Computed values

[r²SCAN on HSE06 geometries] c-Si, interstitial Ca atom, charge +1, spin 1/2, about C3v symmetry, nucleus: Si with 4 Si at 2.35 to 2.36 Å, 5.98 Å from the atom with the most spin, mean of 3 alike (remark: probably depends on the cell's size; the isotropic part lacks core polarization): ²⁹Si Fermi contact term = -23.8 MHz, silicon-29 dipolar hyperfine coupling constant (A∥ − A_iso)/2 = -0.41 MHz
[PBEsol on HSE06 geometries] 4H-SiC (P63mc), F on C's site, 4H polytype, charge +2, spin 1/2, on the quasi-cubic site of C, about Cs symmetry, nucleus: Si with 3 C at 1.82 to 1.84 Å, with the most spin, mean of 2 alike (remark: this charge is never the stable one; the isotropic part lacks core polarization): ²⁹Si Fermi contact term = -79.0 MHz, silicon-29 dipolar hyperfine coupling constant (A∥ − A_iso)/2 = -28.4 MHz